Computed values

AlNF in C2/m by hybrid DFT (HSE06) → calculated energy band gap 1.54 eV
GeSn8C in R3m, at 1.5 GPa by DFT (r2SCAN) → mean density of states in a window of roughly ±0.2 eV centred on EF 0.204 states/eV per atom